Calculated properties

r2SCAN gives a Sn dopant on an Al site (site 1 of 2) in TiPd$_4$Al$_3$ [R-3m, #166] (1 in every 12 substituted) an a of 4.382 angstrom, a cell parameter along the c axis of 21.43 angstrom, an average nearest-neighbor distance at the 8-coordinate dopant site of 2.768 angstrom and a ΔV/V (per-atom volumes) of 1.719 %. PET-MAD-S 1.6 (machine-learned potential) predicts that Lu$_2$PdPtSi$_2$ [Pc, #7] has an E$_{form}$ of -1.06 eV/atom. MACE-MPA-0 (machine-learned potential) predicts that Y$_2$Sc$_4$Sn$_3$O$_2$ [I4/mmm, #139] has an E$_{form}$ of -1.61 eV/atom. OFR2 predicts that an Au dopant on a Ni site (site 2 of 2) in Ni$_2$AgCuIn$_8$ [P422, #89] (1 in every 4 substituted) has a density of states N(E) averaged over approximately E$_F$ ± 0.4 eV of 0.432 states/eV per atom. HSE06 predicts that an Al dopant on a Si site in BaSi$_2$TeO$_8$ [C2/m, #12] (1 in every 6 substituted) has a calculated largest energy gap near the Fermi level of 2.574 eV, a calculated energy of the lowest unoccupied state relative to the highest occupied state of 2.574 eV, a total spin moment per cell of 1 μ_B and a largest local magnetic moment (spin contribution) of 0.783 μ_B. r2SCAN+SOC gives a Na dopant on an Al site in NiAs-type AlAs (with 4.17% sodium) a density of states N(E) averaged over approximately E$_F$ ± 0.4 eV of 0.268 states/eV per atom. PBEsol+D3(BJ) predicts that the (100) surface of Ga2AlN2P [Imm2] (8.5 Å film) has an ionization potential of 5.42 eV. PBEsol predicts that La$_2$Os$_4$GaCu$_3$C$_2$ [I4mm, #107] (remark: doubtful: the cell and its end members may not have kept one structure) has a LaOs$_2$Ga$_2$C–LaOs$_2$Cu$_2$C mixing energy (P4/mmm endmembers as reference) of -32.40 meV/atom. r2SCAN+D3(BJ) predicts that a 2D sheet of PtTa$_2$Se$_6$ [C2/m, #12] (2 layers thick) has an energy of cleavage of 0.46 J/m2. rev-vdW-DF2 predicts that the (010) surface of Cs2LiSb [Cmcm] (21.8 Å film) has a conduction band minimum below the vacuum level of 2.50 eV. vdW-DF2 gives Y3Bi2S [P-3m1] (remark: doubtful: it includes the strain energy of another functional's geometry) an E$_{form}$ of -1.22 eV/atom. MACE-MPA-0 (machine-learned potential) gives BaSr$_2$Fe$_2$Si$_4$O$_{14}$ [C2, #5] a θ$_D$ from the mean sound velocity of 496.9 K. EAM (force field) predicts that CoPdNi$_4$ [P3m1, #156] (remark: without LO-TO splitting) has a top zone-centre optical mode of 306 1/cm. LDA predicts that neutral interstitial Mg in Mg$_3$CdSn$_2$O$_6$ [Pm, #6] (relative to the pure elements, supercell of 24 atoms) (remark: doubtful: it includes the strain energy of another functional's geometry) has a defect formation energy of -1.27 eV. r2SCAN gives an Al dopant on a Ge site in SnPtGe [F-43m, #216] (1 in every 8 substituted) (remark: doubtful) a density of states N(E) averaged over approximately E$_F$ ± 0.4 eV of 0.307 states/eV per atom. PBEsol predicts that Zn$_3$CdS$_4$ [Pm, #6] has a CBM effective mass of 0.16 mₑ.